Calculated properties

formula & space group & system & functional & remark & result & expt. \\
\hline
niobium chromium carbide (NbCrC) & P4/nmm, #129 & - & GGA-PBEsol & - & DOS within ~0.2 eV of EF 0.551 states/eV per atom & - \\
SrIn2Ag & P4/mmm & - & GGA-PBEsol & - & bulk modulus 47 GPa & - \\
potassium bismuth zirconium selenide (KBiZr2Se6) & P4/mmm, #123 & - & GGA-PBE & - & volume 29.0 Å³ per atom & - \\
molybdenum tungsten telluride (MoW3Te8) & Imm2, #44 & -2.25% axial strain along [001] at fixed cross-section & r2SCAN meta-GGA & - & directionally averaged hole effective mass (harmonic mean) 0.532 mₑ & - \\
calcium scandium germanide (CaSc2Ge2) & P4mm, #99 & in the unit cell of CaSc2Si2 & GGA-PBEsol & - & mean nearest-neighbour (NN) spacing 2.672 Å; first-shell ⟨d⟩ at the Ge site 2.697 Å & - \\
HfTaNbSi6 & P2 & - & MACE-MPA-0 (machine-learned potential) & without LO-TO splitting & highest Γ-point phonon frequency 367 cm^-1 & - \\
zinc tin oxide (ZnSnO3) & R32, #155 & ε_biax = +1.2% in the (0001) plane & GGA-PBE & - & strain-induced change in total energy 3.039 meV/atom; ⟨σ∥⟩ (tension positive) 3.585 GPa & - \\
TiOCl & - & sheet, +1.2% biaxial strain in its plane & GGA-PBE & - & DOS within ~0.2 eV of EF 0.517 states/eV per atom & - \\
intermetallic LiPdIn2 & Fm-3m, #225 & - & GGA-PBE & - & volume 18.3 Å³ per atom & - \\
potassium nickel oxide (K2NiO2) & I4/mmm, #139 & - & TASK & - & maximum local spin moment 1.431 μ_B & - \\
PdCuSn8 & C222 & on the lattice of PdAuSn8 & GGA-PBEsol & - & DOS within ~0.2 eV of EF 0.405 states/eV per atom & - \\
Mg4S3Te & P3m1, #156 & - & GGA-PBEsol & - & bulk modulus 51 GPa & - \\
Pb2SSe & P4/mmm, #123 & uniaxial strain ε = +2% along [001] & TPSS & - & strain-induced change in total energy 4.189 meV/atom; tension-positive uniaxial stress 2.287 GPa & - \\
In4AlP5 & Imm2 & at 2 GPa & AM05 & - & average electron effective mass 0.09 mₑ & - \\
rubidium lanthanum titanium oxide (RbLaTiO4) & I4mm, #107 & - & SevenNet-l3i5 (machine-learned potential) & without LO-TO splitting & highest Γ-point phonon frequency 866 cm^-1 & - \\
GeBiInTe4 & I-4m2, #119 & - & GGA-PBEsol & - & E_f -0.07 eV per atom & - \\
GeIn3SbS7 & P3m1 & - & vdW-DF-cx & doubtful: it includes the strain energy of another functional's geometry & E_f -0.61 eV per atom & - \\
Cd3S2Te & P-3m1, #164 & - & GGA-PBEsol & - & DOS within ~0.2 eV of EF 0.191 states/eV per atom & - \\
lead oxide (PbO) & P42/mmc, #131 & - & revPBE & doubtful: it includes the strain energy of another functional's geometry & E_f -0.59 eV per atom & PbO (litharge, P4/nmm): formation enthalpy -217.3 kJ/mol (298 K) \\
intermetallic CaMn2Zn3 & P6/mmm, #191 & - & GGA-PBE & - & cell parameter a 9.298 Å; cell length c 4.301 Å & - \\
potassium phosphide (K3P) & P63/mmc, #194 & - & PBEsol0 & - & calculated minimum direct band gap 1.629 eV & - \\
GeSi11C2 & R3m & +1.2% biaxial strain in the (0001) plane & GGA-PBEsol & - & DOS within ~0.4 eV of EF 0.108 states/eV per atom; strain-induced change in total energy 2.882 meV/atom; ⟨σ∥⟩ (tension positive) 2.240 GPa & - \\
indium nitride (InN) & - & ε_biax = +1.5% in the (10-10) plane & PET-OMat-S (machine-learned potential) & - & strain-induced change in total energy 4.613 meV/atom; ⟨σ∥⟩ (tension positive) 3.050 GPa & - \\
In & C2/m & - & GGA-PBEsol & - & ρ 7.451 g cm⁻³; mean nearest-neighbour (NN) spacing 3.292 Å; cell parameter a 5.712 Å; b-axis lattice constant 3.322 Å; cell length c 8.328 Å; angle between the a and c axes of the conventional cell 103.7 ° & In (distorted ccp, I4/mmm): density 7.31 g/cm³ \\